Simulation summary

the second transition state in the aqueous cleavage of the Si-O bond of Si(OSiH3)F2-OSiH3 (a cluster model of SiO2) by HF with H3O⁺, 3 further explicit waters, etchant at 1 mol/L, its parts already together, associative path; at this point: H transfer
functional: B3LYP-D4/C-PCM
Si-O distance (bond to the leaving group): 1.796 Å
magnitude of the imaginary frequency: 478 cm-1

bare Mo(110), triethylaluminium adsorbed on a full inhibitor layer of (dimethylamino)trimethylsilane (bound by SiMe3(NMe2) → SiC5H14N* + ½ H2; 2.0 per nm²), less one molecule per cell,, 1.54 nm² cell, gas at 10 Pa
functional: transition-state theory on optB88-vdW//r2SCAN+rVV10
remark: not checked against measurements; with estimated vibrations
log10 of the equilibrium fractional coverage by the intact molecule, ignoring reactions (250 °C): 0.0

a-SiO2 slab with 4.1 surface OH per nm², reaction O-H* + AlCl3 → O-AlCl2* + HCl, 1.45 nm² supercell, gas pressure 10 Pa
functional: transition-state theory on r2SCAN+rVV10
remark: this method missed its lab check on sticking probabilities; one patch of a glass that a learned potential made; the adsorbed and transition states count from slightly different forms of the surface; the slab has a lower form
log10 of the net rate per site in s⁻¹, ignoring competing reactions (150 °C): 4.1
log10 of the net rate per site in s⁻¹, ignoring competing reactions (250 °C): 4.3
log10 of the net rate per site in s⁻¹, ignoring competing reactions (350 °C): 4.3
log10 of the net rate per site in s⁻¹, ignoring competing reactions (450 °C): 4.2

OH-terminated m-HfO2(-111) (terminal OH: 2.3 nm⁻², bridging OH: 2.3 nm⁻²), surface O atom (bonded to 2 H and Hf; donating an H bond to Br; 0.4 Å above the adsorbate-free surface's top heavy atom) beside reacted HBr (split into Br (on Hf) and H (on O)), θ = 0.76 nm⁻²
functional: HSE06 ΔSCF on r2SCAN+rVV10 geometries
remark: its lab check passed, but had no case like this; other products may be lower
core-level O 1s binding energy (from the vacuum level of the adsorbate-free surface, calibrated to one measured line): 538.61 eV
core-level O 1s binding-energy shift (relative to the substrate's own line): 3.42 eV

reaction C2H2* → 2 CH* on Al-terminated γ-TiAl(110)
functional: RPBE//rev-vdW-DF2
activation barrier from the adsorbed reactant: 0.37 eV
energy of the transition state relative to the gas-phase reactant: -1.52 eV

gas-phase ion-pair dissociation e⁻ + ZnCl2(OH2) → ZnCl(OH2)⁺ + Cl⁻ + e⁻
functional: ωB97M-V//ωB97X-D3(BJ)
remark: not checked against measurements
thermochemical threshold energy at 0 K: 7.71 eV

gamma1-Cu9Al4
functional: r2SCAN+rVV10//rev-vdW-DF2
remark: not checked against measurements
harmonic free energy of formation at 200 °C: -0.231 eV/atom
harmonic free energy of formation at 300 °C: -0.232 eV/atom
harmonic free energy of formation at 400 °C: -0.232 eV/atom

wurtzite GaN with 12.5% Sr and 12.5% Sn on the cation sublattice, zero pressure, one Ga36Sr6Sn6N48 SQS
functional: HSE
remark: not checked against measurements
longitudinal sound speed along c at open circuit: 6.89 km/s

Ge(111), H-capped at every top Ge atom, with I in place of 4.8 H per nm², removal of one surface atom as GeI(g), cell area 1.25 nm²
functional: r2SCAN+rVV10
remark: not checked against measurements; an upper bound
removal energy (at the easiest site found, with any ligands taken from the surface): 4.79 eV

Al3Ti (I4/mmm), antisite disorder, D022 structure, long-range order parameter 0.50, where 1 is ordered and 0 random
functional: r2SCAN on PBEsol geometries
remark: a cell changed shape, which a film might not allow
rough share of the projected density of states at the Fermi level (on Ti): 84 %
rough share of the projected density of states at the Fermi level (on Al): 16 %

InGaZnO4 quenched into the amorphous state at 270 K ps⁻¹, Ga atom (bonded to 4 O; 3.47 Å from the defect) at an O vacancy (charge +2; the missing O was bonded to 2 In and 1 Ga; nearest metals Ga at 1.9 Å, In at 2.4 Å, In at 2.6 Å, Ga at 3.5 Å and Ga at 3.5 Å)
functional: HSE06 on r2SCAN geometries
remark: such values missed their lab check; a learned potential made the glass; the sign means little, as η is near 1
quadrupole coupling C_Q of ⁷¹Ga: 17.0 MHz

clean Rh(111) surface, Si atom (in C6H18N3Si; bonded to 3 N, and to 2 Rh of the surface) of reacted SiH(NMe2)3 (split into C6H18N3Si (on Rh) and H (on Rh)), θ = 1.01 nm⁻²
functional: PBEsol ΔSCF on r2SCAN+rVV10 geometries
remark: its lab check passed, but had no case like this; other products may be lower
core-level Si 2p3/2 binding energy (from the Fermi level, calibrated to one measured line): 100.73 eV

amorphous indium gallium oxide (1:2 In:Ga) with one O replaced by N, substitution at O sites coordinated to 1 In and 2 Ga, mean of 3 sites
functional: HSE
remark: a learned potential made the glass; not checked against measurements, and a related check on crystals missed
reaction energy of filling the O vacancy (negative if favourable) (from ½N2, charge 0 when empty and -1 when filled, Fermi level at the conduction band minimum): 0.10 eV
reaction energy of filling the O vacancy (negative if favourable) (from ½N2, charge +2 when empty and -1 when filled, Fermi level at the conduction band minimum): 0.45 eV

interstitial hydrogen near the interface between amorphous HfO2 and the underlying amorphous InGa3Zn2O8, on the a-HfO2 side, 3.4 Å from interface 2, bonds: 1 O at charge +1, 2 Hf at charge -1
functional: HSE
remark: one site in one model
net spin moment (charge state 0): 1 μB
length of the H atom's shortest bond, to Hf (charge state 0): 2.218 Å
intrinsic atomic orbital (IAO) charge of the H atom (charge state 0): 0.01 e
largest Hirshfeld spin of one atom, on H (charge state 0): 0.35 μB

gas-phase reaction GeMe3(OSiH3) → GeMe2(OSiH3) + Me
functional: PBE0-D3(BJ)
Ge-C distance to the leaving ligand in the reactant: 1.942 Å
total Wiberg-Mayer bond order to the leaving ligand: 0.89
relaxed force constant of the bond that breaks: 262 N/m
Bader charge on the leaving ligand in the reactant: -0.38 e
electronic dissociation energy to unrelaxed fragments: 378 kJ/mol

zinc-blende GaSb (F-43m), In on Ga's site, neutral, 1e20 defects/cm³
functional: PBEsol (partly with r2SCAN force constants) + T-matrix and Boltzmann transport
remark: the same calculation in r2SCAN missed its lab check; the host's gap nearly or wholly closes in this functional
mean phonon-defect scattering rate (0.5 THz): 0.021 ns⁻¹
mean phonon-defect scattering rate (1 THz): 1.4 ns⁻¹
mean phonon-defect scattering rate (1.5 THz): 32 ns⁻¹
mean phonon-defect scattering rate (2 THz): 16 ns⁻¹
mean phonon-defect scattering rate (3 THz): 0.86 ns⁻¹

wurtzite ZnO (P63mc), P on Zn's site, charge +3, atom: Zn with 4 O at 1.92 to 2.26 Å, 3.3 Å from the defect
functional: HSE06 ΔSCF on r2SCAN geometries
remark: such values missed their lab check, which had only other elements
core-level Zn 2p binding-energy shift (relative to the perfect crystal): 1.66 eV

excess La atom dissolved in OSG (SiCOH) with 1 methyl : 3 Si, Fermi energy at midgap
functional: PBEsol on r2SCAN geometries
remark: not checked against measurements; the glass is a bond-switching model; a higher charge may be more stable
most stable charge state: 1 e

the gas-phase reaction Sn(thd)2 → Sn(thd) + thd, thd: 2,2,6,6-tetramethyl-3,5-heptanedionato
functional: r2SCAN-D4//PBE0-D3(BJ)
remark: not checked against measurements
bond dissociation enthalpy at 298 K: 361.2 kJ/mol

As-doped wurtzite Al0.67Sc0.33N (4.17% anion substitution), zero pressure, one Al32Sc16N46As2 SQS
functional: DFT-LDA
longitudinal sound speed along c at open circuit: 8.68 km/s

Ru(CH3)(CO)2* fragmentation step giving Ru(CO)2* + CH3* on an Ru(0001) slab
functional: RPBE//rev-vdW-DF2
remark: no saddle, as the path falls straight to the products
energy of the proposed path's top above the adsorbed reactant: 0.34 eV

hydroxylated m-ZrO2(-111), bridging OH coverage 4.5 nm⁻², reaction [C6H6N]* + MoCl5 → Cl* + [C6H6N]MoCl4* at a full inhibitor layer of aniline (bound by aniline + OH* → C6H6N* + H2O; 2.3 per nm²), 1.33 nm² supercell, gas pressure 10 Pa
functional: transition-state theory on r2SCAN+rVV10
remark: not checked against measurements; from a constrained structure, not a true saddle; in the adsorbed product the ligand only bridges to the surface; the product can fall back, so it assumes a further step that takes 1 s; with estimated vibrations
log10 of the net rate per site in s⁻¹, ignoring competing reactions (250 °C): -3.2
log10 of the net rate per site in s⁻¹, ignoring competing reactions (400 °C): -2.6
log10 of the net rate per site in s⁻¹, ignoring competing reactions (550 °C): -2.9

cubic BAs (F-43m), Si on As's site, charge -1, no free-carrier scattering, 1e20 defects/cm³
functional: r2SCAN + T-matrix and Boltzmann transport
remark: this method missed its lab check on dopants that give free carriers
lattice thermal conductivity at 300 K (with only the defect's mass change): 259 W/(m K)
lattice thermal conductivity at 300 K (with only the defect's force-constant change): 922 W/(m K)

amorphous WO3 with 4.1 OH per nm² (a model of tungsten's native oxide) versus methylated amorphous SiO2 (a model of SiOCH), with 2.8 Si-CH3 and 1.4 OH per nm², initial uptake of tricarbonyl(2,3-dimethylbutadiene)ruthenium with no inhibitor, 10 Pa precursor partial pressure
functional: transition-state theory on rev-vdW-DF2//r2SCAN+rVV10 (no better than guessing on published processes)
remark: this method missed its lab check on sticking probabilities; first steps on ideal surfaces, not a film's selectivity; one patch of a glass that a learned potential made; the limits are for a further step that takes 1 s or no time; the slab may have a lower form; this approach missed its lab check on selectivity; uptake on SiOCH may be too low; uptake on oxidised W may be too low
lower limit of log10 of the uptake rate on oxidised W over that on SiOCH (150 °C): 1.8
lower limit of log10 of the uptake rate on oxidised W over that on SiOCH (250 °C): -1.2
lower limit of log10 of the uptake rate on oxidised W over that on SiOCH (350 °C): -1.4
upper limit of log10 of the uptake rate on oxidised W over that on SiOCH (150 °C): 8.3
upper limit of log10 of the uptake rate on oxidised W over that on SiOCH (250 °C): 9.1
upper limit of log10 of the uptake rate on oxidised W over that on SiOCH (350 °C): 8.2